Simulation summary

With r2SCAN+U, we obtain for O6PdV2 (P-1, #2) an E_form of -1.86 eV per atom. Calculations on In2Lu (Cmmm, #65) with r2SCAN+rVV10 yield an E_form of -0.49 eV per atom. Calculations on Sc5Cu4Ag (P4/mmm) with r2SCAN+rVV10 yield an E_form of -0.26 eV per atom. Calculations on Bi2O6Sr (P-31m, #162) with r2SCAN+rVV10 yield an E_form of -1.54 eV per atom. With DFT (r2SCAN), we obtain for LiCa2Si3 (Pnnm) an E_form of -0.52 eV per atom. With DFT (r2SCAN), we obtain for Pt2SiU (Cmcm, #63) an E_form of -0.93 eV per atom. Calculations on sodium iron double molybdate (C2/c, #15) with r2SCAN+U yield an E_form of -1.95 eV per atom. With r2SCAN+rVV10, we obtain for CdGe2Sb4Zn (I-4, #82) an E_form of 0.00 eV per atom. Calculations on barium fluorotitanate (R-3m, #166) with hybrid DFT (HSE06) yield an E_form of -3.85 eV per atom. With DFT (r2SCAN), we obtain for InLaPt (P-62m, #189) an E_form of -1.10 eV per atom. With DFT (r2SCAN), we obtain for Ag32NbY31 (Im-3m, #229) (no spin) an E_form of -0.28 eV per atom. Calculations on Al4LaSr (F-43m, #216) with DFT (r2SCAN) yield an E_form of -0.40 eV per atom. With DFT (r2SCAN), we obtain for Cu3VTeS3 (R3m) an E_form of -0.62 eV per atom. Calculations on Ag4AlCa (Cmmm, #65) with DFT (r2SCAN) yield an E_form of -0.22 eV per atom. Calculations on Ca2MoO5 (C2, #5) with DFT (r2SCAN) yield an E_form of -2.81 eV per atom. Calculations on lithium aluminum ditelluride (Pna21, #33) with hybrid DFT (HSE06) yield an E_form of -0.86 eV per atom. With DFT (r2SCAN), we obtain for B2NbTi (Amm2, #38) an E_form of -0.89 eV per atom. Calculations on BaSiO3 (R-3m) with DFT (r2SCAN) yield an E_form of -2.99 eV per atom. Measurements on BaSiO3 (P212121) find a formation enthalpy of -3.31 eV/atom (298 K). With DFT (r2SCAN), we obtain for RuSi2 (C2/m) an E_form of -0.49 eV per atom. In the lab, RuSi2 (phase not stated) shows a formation enthalpy of -16 kcal/mol (298 K). Calculations on NaTe10Zr5 (P-1, #2) with r2SCAN+rVV10 yield an E_form of -1.07 eV per atom. Calculations on In7Ga8Al16CrO48 (C2) with DFT (r2SCAN) yield an E_form of -2.54 eV per atom. With DFT (r2SCAN), we obtain for Lu8Y7TiO18(O2)7 (P1) an E_form of -3.17 eV per atom. With HSE06+D3, we obtain for CsTaB2O6 (Pmn21) an E_form of -2.69 eV per atom. With r2SCAN+rVV10, we obtain for lanthanum oxytelluride (I4/mmm, #139) an E_form of -3.34 eV per atom.